Ir (Fm-3m), S–vacancy complex, S coordinated by 8 Ir, vacancy formation energy included, S from H2S releasing H2 / RPBE on rescaled r2SCAN geometries (remark: not checked against measurements) / solution energy without ZPE correction 2.69 eV / solution energy including r2SCAN zero-point energy 2.60 eV
interstitial Ru atom in porous organosilicate glass (SiCOH) with two methyls per three Si atoms, charge state -1, EF at midgap, averaged over the lowest-energy site of each cell / r2SCAN+rVV10 on r2SCAN geometries (remark: not checked against measurements; the glass is a bond-switching model) / solution energy with respect to elemental bulk Ru 6.15 eV / solution energy relative to a free ruthenium atom -0.53 eV
Ta4N5 (I4/m), Ag on Ta's site, rich limits set by the pure elements or spontaneous vacancies, ignoring other compounds / PBEsol on r2SCAN geometries (remark: not checked against measurements) / Ag impurity formation energy in the Ta-rich limit, referenced to bulk Ag 5.58 eV / Ag impurity formation energy in the N-rich limit, referenced to bulk Ag 2.75 eV
C96H54 model of a-C:H at 36 at% H, one Ne atom, site of lowest insertion energy in one supercell, nearest atom of the unperturbed glass 2.38 Å from its center, tightest contact Ne–H 2.43 Å / r2SCAN+rVV10 (remark: not checked against measurements; the glass is a bond-switching model) / solution energy (relative to the free gas, negative if bound) -0.08 eV / zero-point energy correction to the solution energy 0.02 eV
amorphous phase of TiO2, one H2 molecule, site of lowest insertion energy in one supercell, nearest atom of the unperturbed glass 2.33 Å from its center, tightest contact H–O 2.35 Å / rev-vdW-DF2 on r2SCAN+rVV10 geometries (remark: not checked against measurements; a learned potential made the glass) / solution energy (relative to the free gas, negative if bound) 0.25 eV
amorphous Ti38B25N37 with one added Ag atom, inserted into the largest voids, then relaxed, average over sites / PBEsol on r2SCAN geometries (remark: not checked against measurements; a learned potential made the glass) / solution energy with respect to elemental bulk Ag 1.60 eV
TiB2 (P6/mmm), interstitial Ru / PBEsol on r2SCAN geometries (remark: not checked against measurements; may not be converged with the cell's size) / Ru defect formation energy (reference: elemental bulk Ru) 10.91 eV
Ru (P63/mmc), F–vacancy complex, F coordinated by 3 Ru, vacancy formation energy included, F from HF releasing H2 / r2SCAN+rVV10 on rescaled r2SCAN geometries (remark: not checked against measurements) / solution energy without ZPE correction 4.53 eV / solution energy including r2SCAN zero-point energy 4.47 eV